At the DFT (r2SCAN) level, a beryllium dopant on an aluminum site in monoclinic AlWO4 in C2/m, no. 12 (1 in 6) shows a cell parameter a of 9.125 Å, a lattice parameter b of 5.744 Å, a unit-cell parameter c of 4.567 Å, a mean dopant–neighbour distance over the 6 closest atoms of 2.039 Å and a volume change per atom of 0.719 %.
At the hybrid DFT (HSE06) level, a neutral Nb vacancy (site 1 of 2) in TaNb5Ir2 in P-4m2 (32-atom cell) shows a density of states N(E) averaged over approximately EF ± 0.4 eV of 0.500 states/eV per atom.
At the EAM (force field) level, Ni5Cu3Au in Imm2 shows an isotropic aggregate VS of 2.351 km s⁻¹ and a θD^el of 344.1 K.
According to PET-OMat-S (machine-learned potential), rhombohedral Al9Rh5Cu in R3, no. 146 has a bulk modulus of 133 GPa.
According to TASK, La substituting for Sr (next to 6 As and 6 Cu) in Sr3Cu2Fe2As4 in P-3m1 (1 in 9) has a density of states N(E) averaged over approximately EF ± 0.4 eV of 0.334 states/eV per atom, a spin polarization near the Fermi level of -25.82 %, a net spin magnetic moment per cell of 21.32 μB and a largest atomic spin magnetic moment of 3.289 μB.
At the PBEsol+SOC level, the (110) surface plane of tetragonal Rh4Cr in I4/m, no. 87 (4.2 Å film) shows an electron work function of 4.65 eV.
At the DFT-PBEsol level, Zn substituting for Al in CaMgPt2Al2 in P-3m1 (1 in 12) (remark: doubtful) shows a density of states N(E) averaged over approximately EF ± 0.4 eV of 0.378 states/eV per atom.
At the DFT-PBEsol level, a neutral oxygen vacancy defect (1-fold site) in trigonal V2ScBaO8 in P-3m1, no. 164 (36-atom cell) shows a density of states N(E) averaged over approximately EF ± 0.4 eV of 0.488 states/eV per atom, a spin polarization near the Fermi level of -3.66 %, a net spin magnetic moment per cell of 0.275 μB and a largest atomic spin magnetic moment of 0.038 μB.
At the PET-OMat-S (machine-learned potential) level, a cobalt dopant on an iron site (next to 4 Fe and 8 Ni) in tetragonal Ni4Fe5 in I4/mmm, no. 139 (1 in 15) shows a substitution energy of -0.17 eV.
At the DFT-PBEsol level, a germanium dopant on an aluminum site (site 1 of 3) in monoclinic Al3Ga3P5Sb in Cm, no. 8 (1 in 9) (remark: doubtful: it relaxed to a cell whose proportions differ from the given one's by over 8%) shows a substitution energy of 1.80 eV.
At the DFT-PBEsol level, a (110) surface slab of CoIr2Ge4 (about 10 Å thick (on the ordered crystal's own axes), with Al for the outermost Ge) shows a mean nearest-neighbor separation of 2.342 Å, a thickness between the outermost atoms of 8.351 Å and a first-neighbor distance from a substitutional site to the film's host atoms of 2.351 Å.
At the DFT (r2SCAN) level, an arsenic dopant on a germanium site in tetragonal GaMnGe in P4/nmm, no. 129 (1 in 8) shows a substitution energy of -0.17 eV.
At the optB88-vdW level, a lead dopant on a silicon site in tetragonal Pt5Ba2Si in I4mm, no. 107 (1 in 4) shows a density of states N(E) averaged over approximately EF ± 0.4 eV of 0.371 states/eV per atom.
At the hybrid DFT (HSE06) level, Zr4Si4Te2SeS in I4mm shows a calculated energy gap of 0.00 eV.
At the HSE03 level, the (110) surface plane of tetragonal Au3Ni in P4/mmm, no. 123 (4.1 Å film) shows a density of states N(E) averaged over approximately EF ± 0.2 eV of 0.339 states/eV per atom, a spin polarization near the Fermi level of -3.96 % and a largest atomic spin magnetic moment of 0.990 μB.
According to DFT (LDA), a neutral bromine vacancy defect (2-fold site) in triclinic Tl2CaBr4 in P-1, no. 2 (35-atom cell) (remark: doubtful: a missing or small moment may come from starting with too little spin, or none) has a net spin magnetic moment per cell of 0.000 μB and a largest atomic spin magnetic moment of 0.000 μB.
According to DFT (r2SCAN), a 2D slab of rhombohedral GeBi2Se4 in R-3m, no. 166 (1 layer) has a conduction band minimum below the vacuum level of 4.78 eV.
According to r2SCAN+rVV10, the (110) surface plane of monoclinic Pb7S3Se4 in C2/m, no. 12 (8.3 Å film) has a surface formation energy of 0.52 J m⁻².
According to DFT (r2SCAN), orthorhombic WTiAs2 in Pmc2_1, no. 26 has a V/N of 16.7 Å³/atom.
At the DFT (r2SCAN) level, P substituting for Sb (next to 5 In and 1 Sb) in In3AsSb2 in C2/m (1 in 8) (remark: doubtful: the cell, or its vacuum, may be too small for this result) shows a mean dopant–neighbour distance over the 6 closest atoms of 2.888 Å.
At the hybrid DFT (HSE06) level, the (100) surface plane of orthorhombic NbTa3P4 in Imm2, no. 44 (4.9 Å film) (remark: doubtful: it includes the strain energy of another functional's geometry) shows a surface formation energy of 2.61 J m⁻².
According to DFT (LDA), monoclinic PtTaHfS6 in Cm, no. 8 has a density of states N(E) averaged over approximately EF ± 0.4 eV of 0.412 states/eV per atom.
According to MACE-MPA-0 (machine-learned potential), monoclinic ZrMnS3 in P2_1/m, no. 11 has a V/N of 18.8 Å³/atom.
At the SevenNet-0 (machine-learned potential) level, the (110) surface plane of tetragonal Mo3Nb5 in P4/mmm, no. 123 (4.5 Å film) shows a surface formation energy of 2.43 J m⁻².
At the SOGGA level, orthorhombic YGe2NbO6 in Amm2, no. 38 (remark: doubtful: it includes the strain energy of another functional's geometry) shows a ΔEf of -2.23 eV atom⁻¹.
At the DFT-PBEsol level, a neutral Cu vacancy in RbCu2Br3 in Cmcm (24-atom cell, from the pure elements) shows an E_form of -0.01 eV.
According to DFT (r2SCAN), a neutral Zr vacancy (next to 1 Bi and 11 Zr) in Zr8Bi in I4/mmm (27-atom cell, Zr-rich) has an E_form of 2.32 eV.
According to GLLB-SC, a 2D slab of trigonal Sn2ZrS6 in P-31m, no. 162 (2 layers) has an electron band mass of 0.43 m0.
According to r2SCAN+SOC, the (110) surface plane of monoclinic CrSc2F8 in C2/m, no. 12 (5.1 Å film) has a conduction band minimum below the vacuum level of 4.05 eV.
According to r2SCAN+rVV10, a 2D slab of monoclinic TlCaI3 in P2_1/m, no. 11 (1 layer) has a hole eff. mass (directional harmonic avg.) of 0.819 m0.
At the r2SCAN+SOC level, a germanium dopant on a selenium site in tetragonal Cu2ZnSnSe4 (CZTSe) in I-42m, no. 121 (1 in 16) (remark: doubtful: it includes the strain energy of another functional's geometry) shows a substitution energy of 2.19 eV.
According to DFT-PBEsol, a (110) film of PtPdCu2 (about 8 Å thick) has a cell parameter a of 4.199 Å, a lattice parameter b of 5.938 Å, a mean nearest-neighbor separation of 2.548 Å and a thickness between the outermost atoms of 6.404 Å.